DFT results

crystal; symmetry; system; functional; remark; result; experiment
alpha-MoB2; -; O atom occupying a B lattice site (O(B)), 1 out of 16; GGA-PBEsol; -; N(E) within ~0.4 eV of E_F 0.446 states/eV per atom; -
SnPb3S4; Pm-3m; -; r²SCAN; doubtful: the cell and its end members may not have kept one structure; mixing enthalpy with respect to Fm-3m PbS and Fm-3m SnS 6.013 meV/atom; -
SnHfO4; P2_1/c, #14; (001) facet, 10.7 Å thick film; r²SCAN; -; surface formation energy 1.63 J/m²; -
NiCo5Pt2; Immm, #71; -; MACE-MPA-0 (machine-learned potential); -; bulk modulus B 220 GPa; -
SnCdSb2; R3m, #160; (11-20) facet, 7.1 Å thick film; GGA-PBEsol; -; N(E) within ~0.2 eV of E_F 0.550 states/eV per atom; -
ordered Hg0.25Zn0.75Te0.75Se0.25; Cm, #8; -; PET-MAD-S 1.6 (machine-learned potential); -; bulk modulus B 47 GPa; -
CsMn2P2; I4/mmm; (101) surface, 10.9 Å film; GGA-PBEsol; -; surface formation energy 0.98 J/m²; -
ScAl5N6; C2/m; (010) surface, 8.8 Å film; HSE; -; valence band maximum below the vacuum level 5.45 eV; -
Ta2O5; Pmmn; (010) surface, 6.6 Å film; GGA-PBEsol; doubtful: it includes the strain energy of another functional's geometry; surface formation energy 0.89 J/m²; -
HfMoS4; P-6m2, #187; Bi atom occupying a S lattice site (Bi(S)) (next to 3 Mo), Bi doping level: 25%; r²SCAN; -; N(E) within ~0.4 eV of E_F 0.524 states/eV per atom; -
ordered AlP0.5Sb0.5; R3m, #160; (11-20) facet, 12.4 Å thick film; GGA-PBEsol; -; valence band maximum below the vacuum level 4.91 eV; -
Al2In2ScYN6; P3m1, #156; neutral vacant Al site (Va(Al)) (site 2 of 2), 36-site supercell; GGA-PBEsol; doubtful; "total spin magnetic moment of the cell 0.386 μB; maximum atom-resolved spin moment 0.066 μB"; -
Ti2Ni2SiGe; Pmn21; -; LDA; -; average volume per atom 12.7 Å^3/atom; -
ordered Sn0.5Ge0.5Se0.5Te0.5; Pm, #6; -; GLLB-SC; -; theoretical minimum direct energy gap 1.094 eV; -
Sn3GeSi8; Cm, #8; -; MACE-MPA-0 (machine-learned potential); -; average volume per atom 24.1 Å^3/atom; -
Bi2TaNb3Ge4Sb2; I4mm; -; r²SCAN; doubtful: it includes the strain energy of another functional's geometry; mixing enthalpy with respect to P4mm BiNb2Ge2Sb and P4mm BiTa2Ge2Sb -2.754 meV/atom; -
ordered Ga0.75Al0.25N; Cm, #8; (010) facet, 6.3 Å thick film; r²SCAN; -; theoretical bandgap 2.48 eV; Ga0.75Al0.25N (alloy): optical gap = 4.2 eV (film, nanostructure, 10 K, approximate absorption edge, waveguide layer in GaN quantum dot heterostructure, photoluminescence excitation)
CaF2-type Al2Pt; -; -; GGA-PBEsol; -; N(E) within ~0.4 eV of E_F 0.391 states/eV per atom; -
PtIrSi2; P2_1/m, #11; (010) facet, 5.4 Å thick film; PW91; -; theoretical bandgap 0.00 eV; -
W3S5Te; Cm, #8; sheet, 1 ML; HSE06@PBE; doubtful; CBM depth below vacuum 2.96 eV; -
PtSn2S6; P-3m1, #164; N atom occupying a S lattice site (N(S)) (site 1 of 3), 1 out of 24; PBE+D3(BJ); -; substitutional energy 3.40 eV; -
ordered Zr0.5Ti0.5N; P-6m2, #187; (11-20) facet, 9.1 Å thick film; PET-OMat-S (machine-learned potential); -; surface formation energy 2.06 J/m²; -
CaH2O2; P-3m1, #164; sheet, 2 ML; PBE0@PBE; -; theoretical minimum direct energy gap 6.074 eV; -
ZnMgSiO4; Imma, #74; neutral vacant O site (Va(O)) (next to 1 Mg, 2 Si and 1 Zn), 28-site supercell; r²SCAN; -; "average outward displacement of the defect's nearest neighbors -0.117 Å; largest displacement magnitude among host-lattice atoms 0.707 Å"; -